Computed values

Crystal, Space group, Method, Result
Mg₂GeO₄, P3̄m1, SCAN, directionally averaged hole effective mass (harmonic mean) 6.322 m_0
C7H9NO6S, P-1, r2SCAN+D3(BJ), lowest zone-center optical phonon frequency (negative if imaginary) 52.46 1/cm
SnCrRbSe₄, P1, DFT (PBEsol), net magnetic moment μ 0.41 μ_B/atom
TiCa₄N₄, P1̄, hybrid DFT (HSE06), calculated minimum direct band gap 2.621 eV